Calculated properties

r2SCAN gives the CuBS₂ (110) surface (I4̄2d) an ionization potential of 5.54 eV.
vdW-DF-cx gives ZrOSe (P4/nmm) a formation energy of -2.48 eV/atom.